Calculated properties

Formula; Case; Method; Remark; Atoms-in-molecules (AIM) charge on the Y undergoing attack [e]; AIM charge on the departing oxygen atom [e]; net Bader charge on the reacting molecule's N [e]; Partial charge (Bader) on the transferred H [e]
amorphous phase of Y2O3; reaction Y-O + NH3 → Y-NH2 + H-O of one molecule with one Y-O bond, at one 2.44 Å bond picked as typical, with the attacked Y bonded to 6 O, and the leaving O to 4 Y at angles of 100°, 106° and 142° to the bond, in the product; r2SCAN+rVV10; "a learned potential made the glass; other bonds change too; the attacked bond doesn't fully break"; 2.22; -1.42; -1.57; 0.60